crystal  symmetry  system  theory  net spin on all the Mg atoms [electrons]  net spin on all the O atoms [electrons]  net spin on all the Os atoms [electrons]
magnesium oxide MgO  Fm3̄m  Os on the Mg site, charge +1, spin 1/2, about D4h symmetry  PBEsol on HSE06 geometries  0.02  0.26  0.72